At the DFT (PBEsol) level, BaSc2Ni9 (R-3m) shows a near-Fermi-level density of states (DOS, window half-width ≈ 0.4 eV) of 1.070 states/eV per atom, a spin polarization near the Fermi level of -3.58 %, a Voigt–Reuss–Hill shear modulus of 52.35 GPa, a Hill-averaged Young's modulus of 139.9 GPa, an elastic constant C<sub>11</sub> of 210.1 GPa and an elastic constant C<sub>12</sub> of 112.9 GPa. At the SCAN+rVV10 level, MnSn<sub>2</sub>O<sub>2</sub>Cl<sub>2</sub> (#12) (remark: not the ground state) shows a net magnetic moment μ of 0.71 μB/atom. At the SCAN+rVV10 level, ScNi3Ga2 (P63/mmc) shows a near-Fermi-level density of states (DOS, window half-width ≈ 0.4 eV) of 0.459 states/eV per atom. According to DFT (r2SCAN), a neutral vacant In site (site 2 of 2) in Au<sub>12</sub>AgIn<sub>3</sub> (#38) (32 atoms per supercell) has a near-Fermi-level density of states (DOS, window half-width ≈ 0.4 eV) of 0.301 states/eV per atom. At the HISS level, a Cl substitutional on S (site 3 of 7) in Hf<sub>2</sub>Zr<sub>2</sub>S<sub>7</sub>Te (#6) (site fraction 1/14) shows a near-Fermi-level density of states (DOS, window half-width ≈ 0.4 eV) of 0.227 states/eV per atom. At the DFT (r2SCAN) level, a (110) slab of TaW<sub>5</sub>Mo<sub>4</sub> (#123) (8.9 Å thick layer) shows a work function of 4.77 eV. At the GAM level, MoAl<sub>5</sub> (#167) shows a near-Fermi-level density of states (DOS, window half-width ≈ 0.4 eV) of 0.271 states/eV per atom. According to DFT (r2SCAN), CoNi<sub>4</sub>Cu<sub>3</sub> (#156) has a bulk modulus B<sub>0</sub> of 189 GPa. According to hybrid DFT (HSE06), the (11-20) surface of CdHg2Zn2Se5 (R3m) (8.4 Å film) has a theoretical band gap of 1.89 eV. According to GAM, NaAg<sub>3</sub>ZrSe<sub>3</sub>S (#160) has a mean atomic volume of 29.8 Å³ per atom. At the DFT (PBEsol) level, Sr<sub>4</sub>CuPd<sub>3</sub> (#6) shows a Cu–neighbour distance averaged over the 3 closest atoms of 2.462 Å and a Pd–neighbour distance averaged over the 3 closest atoms of 2.570 Å. At the DFT (r2SCAN) level, Sn substituting for V (site 1 of 2) in MgV2ZrO6 (R3) (1 in 8) shows a net spin magnetic moment per cell of 15 Bohr magnetons and a largest local magnetic moment (spin contribution) of 1.920 Bohr magnetons. According to DFT (r2SCAN), RbNa2P (Pmmn) has an enthalpy of formation of -0.41 eV atom⁻¹. According to r2SCAN+rVV10, a neutral Al-on-Zn antisite (site 2 of 3) in ScZn3AlO6 (R3m) (33-atom cell, from the pure elements) has a defect formation energy of -2.02 eV. According to DFT (r2SCAN), a neutral vacant Ga site in Sc<sub>5</sub>Ga<sub>2</sub>Te (#69) (relative to the pure elements, supercell of 32 atoms) has a defect formation energy of 2.47 eV. At the vdW-DF2 level, a (100) slab of VMoN (#129) (7.2 Å thick layer) (remark: doubtful: it includes the strain energy of another functional's geometry) shows a γ<sub>surf</sub> of 2.18 J/m^2. At the MS-B86bl level, a (110) slab of Pd<sub>5</sub>Te (#12) (9.2 Å thick layer) (remark: doubtful: it includes the strain energy of another functional's geometry) shows a γ<sub>surf</sub> of 1.05 J/m^2. At the DFT (r2SCAN) level, a Ge substitutional on P in Cd<sub>2</sub>Si<sub>2</sub>PAs<sub>3</sub> (#5) (site fraction 1/4) shows an energy of substitution of 1.50 eV. According to hybrid DFT (HSE06), a (11-20) slab of NaLuSe<sub>2</sub> (#166) (6.0 Å thick layer) has a theoretical lowest direct band-gap energy E<sub>dir</sub> of 2.313 eV. According to GLLB-SC, HfS<sub>2</sub>Br<sub>2</sub> (#12) (remark: doubtful) has an effective mass of electrons of 2.53 m_0. According to hybrid DFT (HSE06), a N substitutional on As (4-fold site) in AlB<sub>4</sub>P<sub>3</sub>As<sub>2</sub> (#160) (site fraction 1/14) has a theoretical largest E<sub>g</sub> near the Fermi energy of 0.728 eV and a theoretical E<sub>gap</sub> (HOMO-LUMO) of 0.728 eV. At the hybrid DFT (HSE06) level, Ga4Al2PSb2As3 (P1) shows a D<sub>calc</sub> of 4.731 g/cc, an average nearest-neighbour interatomic distance of 2.456 Å, a unit cell dimension a of 7.075 Å, a cell parameter along the b axis of 7.079 Å, a lattice parameter c of 7.863 Å and an As–neighbour distance averaged over the 4 closest atoms of 2.473 Å. According to hybrid DFT (HSE06), a Te substitutional on S in Mg<sub>3</sub>CdS<sub>4</sub> (#215) (site fraction 1/16) has a theoretical largest E<sub>g</sub> near the Fermi energy of 3.209 eV and a theoretical E<sub>gap</sub> (HOMO-LUMO) of 3.209 eV. At the DFT (PBEsol) level, a (001) slab of Sc<sub>2</sub>O (#141) (12.0 Å thick layer) shows a γ<sub>surf</sub> of 1.22 J/m^2.